Simulation summary

SevenNet-0 (machine-learned potential) predicts that ordered Sc0.6Al0.4N in R-3m, #166 (+2% biaxial strain in the (11-20) plane) has an energy difference ΔE with respect to the unstrained lattice of 10.46 meV atom⁻¹ and a mean in-plane stress σ∥ (positive = tensile) of 7.997 GPa. PET-OMat-S (machine-learned potential) predicts that MnP-type NiSi in Pnma, #62 (+3% shear strain between [010] and [100]) (remark: doubtful: it relaxed to a cell whose proportions differ from the given one's by over 8%) has an energy difference ΔE with respect to the unstrained lattice of 4.022 meV atom⁻¹ and a stress in shear of 3.541 GPa. PET-OMAD-S (machine-learned potential) predicts that Cd3STe2 in Cm, #8 (+2.4% biaxial strain in the (001) plane, other dimensions held) has an energy difference ΔE with respect to the unstrained lattice of 10.57 meV atom⁻¹ and a mean in-plane stress σ∥ (positive = tensile) of 2.178 GPa. SevenNet-l3i5 (machine-learned potential) predicts that Cu3Pt3Co in Imm2, #44 (+2.25% biaxial strain in the (001) plane) has an energy difference ΔE with respect to the unstrained lattice of 9.341 meV atom⁻¹ and a mean in-plane stress σ∥ (positive = tensile) of 5.127 GPa. MACE-MPA-0 (machine-learned potential) gives WMoNa4O8 in F-43m, #216 (-1.2% uniaxial strain along [110]) an energy difference ΔE with respect to the unstrained lattice of 0.469 meV atom⁻¹ and a uniaxial stress (+ tensile, − compressive) of -0.895 GPa. r²SCAN gives AlScO3 in Cm, #8 (-0.8% uniaxial strain along [100]) an energy difference ΔE with respect to the unstrained lattice of 0.331 meV atom⁻¹ and a uniaxial stress (+ tensile, − compressive) of -1.218 GPa. GGA-PBE predicts that zinc-blende GaSb (-1.6% uniaxial strain along [001]) has an energy difference ΔE with respect to the unstrained lattice of 1.216 meV atom⁻¹ and a uniaxial stress (+ tensile, − compressive) of -0.822 GPa. PET-OMAD-S (machine-learned potential) predicts that HfZr3O8 in P-4m2 (-4.5% biaxial strain in the (001) plane) has an energy difference ΔE with respect to the unstrained lattice of 83.36 meV atom⁻¹ and a mean in-plane stress σ∥ (positive = tensile) of -28.59 GPa.